Al(CH3CH(CH2)CH3)3 adsorbed on Al/Sc-terminated Al3Sc(111) precovered with 6.9 Cl per nm², 2.03 nm² cell by rev-vdW-DF2 => intra-adsorbate Al–C bond length 2.00 angstrom, length of the longest C-C bond within the adsorbed species 1.54 angstrom